Within r2SCAN meta-GGA, AlAu2Sn (#11) is found to have a shortest Au–Al distance of 2.57 Å and a shortest Au–Sn distance of 2.81 Å.
Within r2SCAN+rVV10 shifted to the HSE06 gap, Dy2PmSe6Tl3 (#12) (remark: 4f levels left out) is found to have a calculated onset–gap separation (E_onset − E_gap) of 1.06 eV, a direct optical absorption onset E_onset at 10 μm⁻¹ of 3.43 eV, an optical absorption coefficient for vertical transitions at a wavelength of 589 nm of 0.00 per μm and a η_max of an ideal 0.5 μm thick solar cell (direct transitions only) of 4.6 %.
Within r2SCAN+U, CoO5PuSr (#15) is found to have an on-site magnetic moment m_Co of 2.41 μB and an on-site magnetic moment m_Pu of 2.22 μB.
Ba3GaIn2Sr3 (#189) was studied in r2SCAN meta-GGA, where its ⟨V_Bader⟩(Ba) equals 36.0 Å3, its ⟨V_Bader⟩(Sr) equals 27.7 Å3, its ⟨V_Bader⟩(In) equals 66.8 Å3 and its ⟨V_Bader⟩(Ga) equals 53.4 Å3.
Ni6P4Sc (#187) was studied in r2SCAN meta-GGA, where its electric field gradient V_zz at Sc equals -1.83 ×10²¹ V/m², its electric field gradient asymmetry η at the scandium nucleus equals 0.00, its magnitude of the Sc quadrupole coupling constant equals 9.71 MHz and its highest-frequency Sc NQR line equals 2.08 MHz.
CoGa2Mn (#139) was studied in r2SCAN meta-GGA, where its CIE 1976 lightness equals 79, its a* (CIELAB colour) equals -2, its CIE 1976 b* coordinate equals 3 and its CIELAB chroma equals 3.
Hf2ZnGe2 (C2/m) was studied in r2SCAN meta-GGA, where its ρλ along the worst axis equals 57.5 ×10⁻¹⁶ Ω m².
The 99Ru nuclear gamma resonance (NGR) spectrum of PRu2Sn (#59) was studied in r2SCAN meta-GGA, where its Ru isomer shift relative to Ru metal equals -0.53 mm/s, its quadrupole coupling eQV_zz at the Ru site equals 0.44 mm/s, its electric field gradient V_zz at Ru equals 5.66 ×10²¹ V/m² and its electric field gradient asymmetry η at the ruthenium nucleus equals 0.54.
TaZr2 (#12) was studied in r2SCAN meta-GGA, where its energy width ΔE of the hyperbolic window equals 0.00 eV and its absorptive part ε_2 of the interband dielectric function averaged from 800 to 2500 nm equals 58.
Within r2SCAN meta-GGA, YRh4Ge6 (I-42m) is found to have a Fermi-level DOS projected onto Y 4d orbitals (per eV per Y atom) of 0.29, a Fermi-level DOS projected onto Rh 4d orbitals (per eV per Rh atom) of 0.34, a Fermi-level DOS projected onto Ge 4s orbitals (per eV per Ge atom) of 0.031 and a Fermi-level DOS projected onto Ge 4p orbitals (per eV per Ge atom) of 0.23.
Within r2SCAN meta-GGA, Ba2F2S3V (#62) is found to have a N_v at 300 K of 1.5e+21 per cm³, a VB1–VB2 splitting in the spin channel of the VBM of 0.00 eV and an energy separation between the spin-up and spin-down valence-band maxima of 1.19 eV.
I6LuNaRb2 (#225) was studied in r2SCAN+rVV10, where its electron effective mass equals 1.30 m_0.